Calculated properties

Sc2GaAl3N6 [Cm] was studied in LAK (remark: doubtful: it includes the strain energy of another functional's geometry), where its energy relative to the C2/m order with 57% unlike pairs equals -30.18 meV/atom.